Computed values

Q: What does r2SCAN-D4//ωB97X-D3(BJ) give for the pre-reaction complex of the gas-phase ligand exchange MoF6 + AlH3 → MoHF5 + AlH2F (singlet) (remark: not checked against measurements)?
A: The ΔH(298 K) relative to separated reactants is -30.0 kJ mol⁻¹.